{"compound": "monoclinic Pb₇S₅Se₂", "space_group": "C2/m, monoclinic", "system": "biaxial ε∥ = +3%, (001) plane", "method": "DFT-LDA", "remark": "doubtful: the gap is so narrow that the bands may be crossed or inverted", "theoretical direct band gap [eV]": 0.315}
{"compound": "tetragonal RbIF", "space_group": "I4/mmm, tetragonal", "method": "DFT-LDA", "theoretical direct band gap [eV]": 1.487}
{"compound": "rhombohedral ordered In₀.₆Al₀.₄Sb", "space_group": "R3m, rhombohedral", "method": "HSE06 hybrid DFT", "theoretical direct band gap [eV]": 0.875, "median photon energy of the optical transitions [eV]": 3.730}
{"compound": "orthorhombic GaScYN₃", "space_group": "Imm2, orthorhombic", "system": "2.5 GPa", "method": "HSE06 hybrid DFT", "theoretical direct band gap [eV]": 2.725}